Simulation summary

compound	case	functional	remark	result
(101) face of α-cristobalite (SiO2) bearing 4.9 NH2 per square nanometre	reaction N-H* + SiH3(NiPr2) → N-SiH3* + HNiPr2 (first ligand exchange), cell area 1.63 nm²	transition-state theory on rev-vdW-DF2//r²SCAN+rVV10	r2SCAN+rVV10 missed its lab check on barriers; the surface is metastable, as it has a lower form	decadic logarithm of the unimolecular rate constant (s⁻¹) for reaction of the adsorbed complex at 100 °C -3.6; decadic logarithm of the unimolecular rate constant (s⁻¹) for reaction of the adsorbed complex at 200 °C -0.4; decadic logarithm of the unimolecular rate constant (s⁻¹) for reaction of the adsorbed complex at 300 °C 1.7; decadic logarithm of the unimolecular rate constant (s⁻¹) for reaction of the adsorbed complex at 400 °C 3.2
Si(100)-2×1 with both atoms of every dimer capped by a single H	reaction Si-H* + SiHCl3 → Si-SiHCl2* + HCl (ligand exchange on a hydrogen-ended surface), 1.18 nm² supercell	transition-state theory on ωB97M-V//r²SCAN+rVV10	not checked against measurements	log k (base 10, s⁻¹) referenced to the adsorbed state, T = 300 °C -5.4; log k (base 10, s⁻¹) referenced to the adsorbed state, T = 400 °C -2.7
clean Si(001)-2×1 with −3.0% in-plane biaxial strain	reaction Ge (adatom) + Si (top layer) → Ge (top layer) + Si (adatom) (an adatom's exchange into the top layer), 2.22 nm² supercell	transition-state theory on r²SCAN+rVV10	not checked against measurements; a spin crossing wasn't calculated; a structure isn't fully relaxed; its electronic state is in doubt	log10 of the rate constant in s⁻¹ at 400 °C 3.5; log10 of the rate constant in s⁻¹ at 600 °C 5.7; log10 of the rate constant in s⁻¹ at 800 °C 7.1; log10 of the rate constant in s⁻¹ at 1000 °C 8.1
β-Si3N4(0001) (NH2: 6.0 nm⁻², NH: 6.0 nm⁻²)	etch step (*N)2(*NH)SnF + HF(g) + H2O(g) → (*N)2SnF2···*NH2 + H2O(g) (HF adding across the Sn-N back bond (to *NH), with H2O as the proton's relay; Sn in place of the reacting Si atom), cell area 1.50 nm²	transition-state theory on r²SCAN+rVV10	this method missed its lab check on barriers; a lower path may exist	decadic logarithm of the barrier-crossing rate constant in s⁻¹ from the adsorbed state at 25 °C -0.8; decadic logarithm of the barrier-crossing rate constant in s⁻¹ from the adsorbed state at 250 °C 4.5; decadic logarithm of the barrier-crossing rate constant in s⁻¹ from the adsorbed state at 600 °C 7.3
Ge(110)-H surface	reaction H* + H* → H2(g) (recombinative desorption) at two bonded surface atoms (Ge-H and Ge-H), 1.36 nm² supercell	transition-state theory on HSE06-D3(BJ)//r²SCAN+rVV10 with a ωB97M-V cluster correction	r2SCAN+rVV10 missed its lab check on barriers	log10 of the rate constant in s⁻¹ at 300 °C -10.7; log10 of the rate constant in s⁻¹ at 400 °C -7.1; log10 of the rate constant in s⁻¹ at 500 °C -4.3